First-principles data

B1 magnesium selenide, -1% uniaxial strain parallel to [111] by PET-OMat-S (machine-learned potential) (remark: without LO-TO splitting) → ω_max(Γ) 181 cm^-1
Y5N (space group C2/m) by DFT (r2SCAN) → atomic volume 27.0 A^3/atom
TiPtCu2 (space group Cmcm) by EAM (force field) → B0 138 GPa
indium antimonate (space group I41/amd) by DFT (r2SCAN) → mass per unit volume 6.144 g cm⁻³, mean nearest-neighbor separation 1.926 angstrom, lattice parameter a 6.933 angstrom, c 6.760 angstrom, ⟨d⟩ from the Sb site to its 4 NNs 1.880 angstrom; vs measured: InSbO4 (monoclinic): density = 6.89 g/cm³
Al2SSe2 (space group Imm2) by DFT (LDA) (remark: doubtful: it includes the strain energy of another functional's geometry) → ΔHf -0.92 eV atom⁻¹
Bi2TaNbO8 (space group P2) by evGW0@r²SCAN → calculated bandgap energy 3.58 eV
Ga2PAs (space group R-3m) by DFT (r2SCAN) → lowest zone-centre optic mode frequency (negative when imaginary) 52.54 cm^-1, mean phonon thermal conductivity κph at a temperature of 300 K 32.83 W m⁻¹ K⁻¹, κ_lat ⊥ c at room temperature 33.78 W m⁻¹ K⁻¹, c-axis lattice thermal conductivity at room temperature 30.92 W m⁻¹ K⁻¹, mean phonon thermal conductivity κph at room temperature, excluding phonon-isotope scattering 33.82 W m⁻¹ K⁻¹; vs measured: GaP0.5As0.5 (alloy, F-43m): thermal conductivity = 0.14 W/(cm K) (polycrystal, 273 K, Te-, Se- or Si-doped, n = 2-4e18 cm-3)
Mg3Ca (space group Pm-3m), on the lattice of Mg3Y by DFT (LDA) → DOS near EF (about ±0.2 eV) 0.628 states/eV per atom